HSE06 hybrid DFT predicts that substitutional Ni in c-Si (charge +1, spin 1/2, about C3v symmetry, nucleus: Si with 4 Si at 2.35 to 2.36 Å, 5.87 Å from the atom with the most spin, mean of 3 alike) (remark: sensitive to the k-mesh) has a net spin within the atom's Voronoi cell of 0.028 electrons, a site-projected net spin of s character (PAW sphere) of 0.002 electrons, a p-orbital spin population in the atom's PAW sphere of 0.012 electrons and an integrated d spin density inside the atomic PAW sphere of 0.001 electrons.

DD-PBE0 on HSE06 geometries predicts that C on Si's site next to Ga on Si's site in α-quartz SiO2 (P3221) (charge 0, spin 1/2, about C1 symmetry, nucleus: Si with 4 O at 1.60 to 1.66 Å, 1.66 Å from the atom with the most spin) has a net spin within the atom's Voronoi cell of -0.001 electrons.

PBEsol on HSE06 geometries gives a Ti dopant on a Si site adjacent to a vacancy on the N sublattice in beta-Si3N4 (P63/m) (charge 0, spin 1/2, on the N site with 3 Si at a mean 1.73 Å, about Cs symmetry, nucleus: Si with 3 N at 1.75 Å, 2.77 Å from the atom with the most spin) a net spin within the atom's Voronoi cell of 0.111 electrons.

HSE06 hybrid DFT predicts that a vacancy on the C sublattice adjacent to a vacancy on the Si sublattice in zinc-blende SiC (3C polytype, charge 0, spin 1, about C3v symmetry, nucleus: Si with 4 C at 1.83 to 1.91 Å, 1.83 Å from the atom with the most spin, mean of 6 alike) has a net spin within the atom's Voronoi cell of 0.010 electrons, a site-projected net spin of s character (PAW sphere) of -0.002 electrons, a p-orbital spin population in the atom's PAW sphere of -0.004 electrons and an integrated d spin density inside the atomic PAW sphere of 0.009 electrons.

PBEsol on HSE06 geometries predicts that a C interstitial defect in m-HfO2 (charge +1, spin 1/2, about C1 symmetry, nucleus: Hf with 7 O at 2.07 to 2.22 Å and 1 C at 2.39 Å, 2.39 Å from the atom with the most spin) has a net spin within the atom's Voronoi cell of 0.093 electrons.